Q: What does DFT (r2SCAN) give for rhombohedral MoCa2SrO6 in R3 (spin polarization neglected)?
A: The crystal density is 4.22 g/cm^3 and the cohesive energy of the solid is 5.72 eV per atom.

Task: estimate the DFT (r2SCAN) result for YBiTe3 in R3m.
Answer: crystal density 6.33 g/cm^3, formation energy ΔEcp relative to the most competing phases 29 meV/atom and cohesive energy of the solid 3.60 eV per atom
Measurements on YBiTe3 (Bi2Te2S type, R-3m) find a density of 6.7 g/cm³ (X-ray density).

Task: estimate the rev-vdW-DF2 result for monoclinic ScHgCsI6 in P2/m.
Answer: crystal density 4.80 g/cm^3

Q: What does DFT (r2SCAN) give for ZnGa2P4 in C2221?
A: The crystal density is 3.81 g/cm^3, the formation energy ΔEcp relative to the most competing phases is 130 meV/atom and the cohesive energy of the solid is 3.27 eV per atom.

Q: What does DFT (PBEsol) give for LiZr2TcIn2 in P4/mmm?
A: The crystal density is 7.52 g/cm^3 and the DOS at the Fermi level is 0.63 per eV per atom.

Q: What does DFT (r2SCAN) give for tetragonal Ti2Th3N6 in I4/mmm?
A: The crystal density is 9.51 g/cm^3, the formation energy ΔEcp relative to the most competing phases is 60 meV/atom, the cohesive energy of the solid is 6.90 eV per atom and the DOS at the Fermi level is 0.28 per eV per atom.

Task: estimate the DFT (r2SCAN) result for Hg2Cd in I4/mmm.
Answer: crystal density 11.92 g/cm^3, formation energy ΔEcp relative to the most competing phases 8 meV/atom, cohesive energy of the solid 0.66 eV per atom and DOS at the Fermi level 0.28 per eV per atom

Q: What does DFT (r2SCAN) give for orthorhombic RhRuBaN in Pmmm?
A: The crystal density is 7.27 g/cm^3, the cohesive energy of the solid is 4.73 eV per atom and the DOS at the Fermi level is 0.63 per eV per atom.

Task: estimate the DFT (r2SCAN) result for ScIn(BO3)2 in R-3.
Answer: crystal density 4.49 g/cm^3, formation energy ΔEcp relative to the most competing phases -3 meV/atom and cohesive energy of the solid 6.37 eV per atom

Q: What does r2SCAN+rVV10 give for cubic KCsI2 in Fm-3m?
A: The crystal density is 4.12 g/cm^3, the formation energy ΔEcp relative to the most competing phases is 43 meV/atom and the cohesive energy of the solid is 2.86 eV per atom.

Task: estimate the DFT (r2SCAN) result for orthorhombic Ba3Ge4 in Immm.
Answer: crystal density 5.43 g/cm^3, formation energy ΔEcp relative to the most competing phases 46 meV/atom, cohesive energy of the solid 3.73 eV per atom and DOS at the Fermi level 0.54 per eV per atom

Task: estimate the DFT (r2SCAN) result for rhombohedral CBBF (CsBe2(BO3)F2) in R32.
Answer: crystal density 3.36 g/cm^3, formation energy ΔEcp relative to the most competing phases -27 meV/atom and cohesive energy of the solid 5.79 eV per atom